When NiCoGe2 in P21/m is calculated with r2SCAN, the ρ_calc is 8.32 g cm⁻³, the ΔE vs. competing phases is 8 meV/atom, the E_coh per atom is 4.46 eV/atom and the D(E_F) is 0.25 per eV per atom.